{"formula": "dissociation of IrOI2 into IrOI and I in the gas phase", "xc": "B2GP-PLYP-D3(BJ)//ωB97X-D3(BJ)", "remark": "not checked against measurements; includes a large, rough spin-orbit shift; a ground state's spin is unsure", "bond dissociation energy at 0 K [eV]": 2.52}
{"formula": "molybdenite (molybdenum disulfide)", "sg": "#194", "case": "Pd_Mo", "xc": "DD-RSH-CAM", "remark": "this charge state isn't settled", "closest palladium–sulfur distance, charge state -3 [Å]": 2.30, "magnitude of the Pd displacement from its lattice site for defect charge -3 [Å]": 0.58}
{"formula": "gas-phase dissociation GaMe(OiPr) → Ga(OiPr) + CH3", "xc": "B2GP-PLYP-D3(BJ)//ωB97X-D3(BJ)", "remark": "not checked against measurements", "bond dissociation energy at 0 K [eV]": 0.84}
{"formula": "amorphous indium gallium zinc oxide with an atomic ratio of In:Ga:Zn = 3:1:1", "case": "O atom (bonded to 2 In, 1 Ga and 1 Zn; 3.31 Å from the defect) at interstitial H (charge -1; as a hydroxyl; nearest metals Zn at 2.3 Å, Zn at 2.5 Å, In at 2.5 Å, In at 2.8 Å and Ga at 3.0 Å)", "xc": "r2SCAN", "remark": "not checked against measurements; a learned potential made the glass; metals trap two of the electrons, and in HSE06 such forms are almost never as stable as charge +1; includes a lasting rearrangement of the glass; without the cell's charged background, about 0.2 eV higher per unit of positive charge; with the core hole its sign may differ", "O 1s binding energy shift in the initial-state approximation, relative to the O mean in the pristine film [eV]": 0.27, "O 1s binding energy shift without final-state effects, relative to the same atom in the absence of the defect [eV]": 0.09}